{"compound": "LiMgHgBi", "space_group": "F-43m", "method": "RPA@r2SCAN", "formation enthalpy [eV atom⁻¹]": -0.3}
{"compound": "Mn3Rh", "space_group": "Pm-3m", "method": "HSE06", "calculated band gap [eV]": 0.0}
{"compound": "Ba2MnZn2As2O2", "space_group": "I4/mmm", "system": "+0.5% (001) biaxial strain", "method": "PET-OMat-S (machine-learned potential)", "remark": "without LO-TO splitting", "ω_max(Γ) [cm-1]": 399}
{"compound": "Ru4RhAg", "space_group": "P-6m2", "method": "PBEsol", "ρλ perpendicular to the c-axis [10⁻¹⁶ Ω m²]": 5.149, "bulk resistivity × MFP, c direction [10⁻¹⁶ Ω m²]": 12.38, "νH": 0.307, "longitudinal acoustic velocity (polycrystalline average) [km s⁻¹]": 5.893, "transverse elastic wave velocity in the polycrystal [km s⁻¹]": 3.110, "ΘD (elastic) [K]": 430.3}
{"compound": "Ba3SrN4Cl2", "space_group": "P1", "method": "r2SCAN", "electronic DOS in a window of about ±0.2 eV centered on the Fermi energy [states/eV per atom]": 0.442}
{"compound": "Y3Au2Ga", "space_group": "P4/mmm", "method": "PET-MAD-S 1.6 (machine-learned potential)", "lowest ω_opt(Γ) (< 0 if imaginary) [cm-1]": 44.95}
{"compound": "Ta4Au", "space_group": "Fmmm", "system": "-3% equibiaxial strain in (010), other strain components zero", "method": "PBEsol", "calculated band gap [eV]": 0.0}
{"compound": "AlB4P3As2", "space_group": "R3m", "method": "PET-OMAD-S (machine-learned potential)", "formation enthalpy [eV atom⁻¹]": -0.2}
{"compound": "BaAlInO4", "space_group": "P63", "method": "HSE06", "remark": "doubtful: it includes the strain energy of another functional's geometry", "mixing enthalpy with respect to P6322 BaAl2O4 and P6322 BaIn2O4 [meV atom⁻¹]": -1.985}
{"compound": "Na3GaP2O8", "space_group": "C2/m", "method": "HSE06+BSE", "Eb^exc of the direct-exciton ground state [eV]": 1.096, "589 nm refractive index with excitonic contributions included": 1.687}
{"compound": "RhAl3S6", "space_group": "R-3", "system": "+1.6% uniaxial deformation along [0001], cell otherwise fixed", "method": "PET-OMat-S (machine-learned potential)", "E_strained − E_unstrained [meV atom⁻¹]": 1.822, "axial stress under uniaxial loading (tensile positive) [GPa]": 1.909}
{"compound": "Sc2YGaN4", "space_group": "R3m", "method": "HSE06", "calculated band gap [eV]": 1.5}
{"compound": "Sn4SSe2Te", "space_group": "P2/m", "method": "r2SCAN+rVV10", "mean atomic volume [Å³ per atom]": 27}
{"compound": "MgCu2Ga2S5", "space_group": "Cm", "method": "PET-OMat-S (machine-learned potential)", "formation enthalpy [eV atom⁻¹]": -0.7}
{"compound": "WIrTiAl", "space_group": "F-43m", "system": "fixed NbIrTiAl cell", "method": "MS2", "net magnetic moment μ [μ_B/atom]": 0.4}
{"compound": "MgTiRhAl", "space_group": "F-43m", "system": "fixed MgTiRhGa cell", "method": "PBEsol", "remark": "without LO-TO splitting", "ω_max(Γ) [cm-1]": 374}
{"compound": "TiTa2Si2", "space_group": "P4/mbm", "method": "HSE06", "remark": "doubtful: it includes the strain energy of another functional's geometry", "formation enthalpy [eV atom⁻¹]": -0.8}
{"compound": "SrMgS2O8", "space_group": "P-3m1", "system": "fixed CaMgS2O8 cell", "method": "DD-r2SCANH", "calculated band gap [eV]": 10.6}
{"compound": "HfSn2S5Se", "space_group": "Cm", "system": "-1.5% strain applied along the [001] axis", "method": "rVV10", "lowest ω_opt(Γ) (< 0 if imaginary) [cm-1]": 34.12}
{"compound": "Nb2Pb", "space_group": "I4/mmm", "method": "r2SCAN", "crystallographic density Dx [g/cm³]": 10.94, "mean nearest-neighbor separation [angstrom]": 2.920, "a-axis lattice constant [angstrom]": 3.586, "c [angstrom]": 9.277, "average distance from the Pb site to its 10 nearest neighbors [angstrom]": 3.014}
{"compound": "Ag2SiSeTe2", "space_group": "Cmc21", "method": "BEEF-vdW", "remark": "doubtful: it includes the strain energy of another functional's geometry", "formation enthalpy [eV atom⁻¹]": -0.1}
{"compound": "LuSH", "space_group": "P6_3/mmc", "method": "PBEsol", "mean atomic volume [Å³ per atom]": 14}
{"compound": "GaAl2P2As", "space_group": "P3m1", "system": "+1.5% (0001) biaxial strain", "method": "PBEsol on HSE06 bands + spin-orbit coupling", "mean mobility of electrons over crystal directions at room temperature [cm2/V·s]": 361.7, "300 K electron mobility averaged within the strain plane [cm2/V·s]": 396.5, "μn (300 K, normal to strain plane) [cm2/V·s]": 292.2, "directionally averaged hole mobility at room temperature [cm2/V·s]": 170.9, "mean μp within the strained plane at room temperature [cm2/V·s]": 131.4, "300 K hole mobility in the direction normal to the strained plane [cm2/V·s]": 249.8}
{"compound": "K2CaCl4", "space_group": "C2/m", "method": "r2SCAN+D3(BJ)", "total (electronic + ionic) dielectric constant": 7}